Calculated properties

We ran r2SCAN on the scandium gold aluminum germanide ScAuAl<sub>4</sub>Ge<sub>2</sub> (R-3m, no. 166) and found that its elastic shear modulus is 52.8 GPa, its Young's modulus is 133 GPa, its negative ratio of transverse to axial strain is 0.26, its volumetric mass density is 5.45 g/cm^3, its K is 92.5 GPa and its universal elastic anisotropy (A<sub>U</sub>) is 0.22.

We ran r2SCAN+rVV10 on the niobium iridium sulfide Nb<sub>2</sub>IrS<sub>6</sub> (C2/m, no. 12) and found that its free-carrier plasma energy without interband screening is 2.15 eV, its lowest principal unscreened plasma frequency is 0.32 eV, its lowest volume plasmon energy E<sub>p</sub> is 21.62 eV, its interband transition threshold is 0.34 eV, its solar absorptance α<sub>s</sub> (opaque) is 66 % and its luminous transmittance of a 10 nm thick film is 47 %.

When the hafnium cobalt phosphide Hf<sub>4</sub>CoP (P4/mcc, no. 124) is calculated with r2SCAN, the reflectance at 450 nm is 47 %, the reflectance at 550 nm is 48 %, the reflectance at 633 nm is 52 % and the reflectance at 650 nm is 53 %.

We ran r2SCAN on the Mg-In-Sn compound Mg<sub>14</sub>InSn (P4/mmm, no. 123) and found that its unscreened plasma frequency is 6.65 eV, its rms Fermi velocity ⟨v_F²⟩^(1/2) is 10.0 ×10⁵ m/s, its resistivity–mean free path product (ρλ) is 11.6 ×10⁻¹⁶ Ω m², its ω<sub>p</sub>,min is 6.61 eV, its maximum Drude plasma frequency is 6.71 eV and its best-axis ρλ is 11.5 ×10⁻¹⁶ Ω m².

When tetragonal Ru2Si3 (P-4c2) is calculated with r2SCAN shifted to the HSE06 gap, the n(0) is 4.26, the ε<sub>∞</sub> is 18.1, the 589 nm refractive index is 5.42, the optical anisotropy Δn in the long-wavelength limit is 0.151, the birefringence at 589 nm is 0.333 and the direct absorption onset at α = 1 μm⁻¹ is 1.61 eV.

When the Y-Ir-In compound Y<sub>4</sub>IrIn<sub>3</sub> (P4/mmm, no. 123) is calculated with r2SCAN, the interband contribution to ε<sub>2</sub> at 0.5 eV is 53, the interband contribution to ε<sub>2</sub> at 0.75 eV is 36, the interband contribution to ε<sub>2</sub> at 1 eV is 29, the interband contribution to ε<sub>2</sub> at 1.25 eV is 26, the interband contribution to ε<sub>2</sub> at 1.5 eV is 21 and the interband contribution to ε<sub>2</sub> at 2 eV is 16.

When YbO (Fm-3m) is calculated with r2SCAN, the elastic tensor component C<sub>11</sub> is 295 GPa, the elastic tensor component C<sub>12</sub> is 50.8 GPa and the elastic tensor component C<sub>44</sub> is 81.1 GPa.

We ran r2SCAN on HfZrAl (P63/mmc) and found that its bulk modulus is 113 GPa.

When MgRhCuIn (Pmmm) is calculated with r2SCAN, the principal component of the electric field gradient at the magnesium site is 1.14 ×10²¹ V/m², the asymmetry parameter η of the Mg EFG tensor is 0.29, the absolute value of eQV_zz/h at the magnesium nucleus is 5.50 MHz, the frequency of the uppermost Mg NQR line is 1.62 MHz, the principal component of the electric field gradient at the rhodium site is -2.02 ×10²¹ V/m² and the asymmetry parameter η of the Rh EFG tensor is 0.78.

When CsGeBrF<sub>2</sub> (P2<sub>1</sub>/m, no. 11) is calculated with r2SCAN+rVV10, the energy above the hull (EAH) is 75 meV atom⁻¹, the cohesive energy is 3.80 eV/atom and the volumetric mass density is 3.97 g/cm^3.

When K3Au5In (Imma) is calculated with r2SCAN, the shortest Au–In distance is 2.68 Å, the shortest Au–Au distance is 2.79 Å, the shortest K–Au distance is 3.31 Å and the shortest K–K distance is 3.53 Å.

We ran r2SCAN+rVV10 on C<sub>8</sub>H<sub>4</sub>BrN<sub>2</sub>OTl (P2<sub>1</sub>/c, no. 14) and found that its volume is 12.8 Å3/atom.